Simulation summary

BeCdSSe (R3m), (112̄0) face, 5.8 Å thick film / DFT-PBEsol / average nearest-neighbor distance: 2.180 Å / film thickness (nucleus to nucleus): 4.339 Å / minimum distance between any two atoms: 2.003 Å